DFT results

[r2SCAN] BiHfTaO6 (Pna21): E_form = -2.87 eV/atom
[BEEF-vdW, on RPBE's structures] (001) Zr28Ti8In8Pb5SnC20Bi6Te surface (Cm): BEEF-vdW hydrogen adsorption energy E_ads = 0.30 eV, BEEF-vdW-computed energy of adsorption for OH = -0.29 eV, BEEF-vdW adsorption energy difference E_ads(H) − E_ads(OH) = 0.59 eV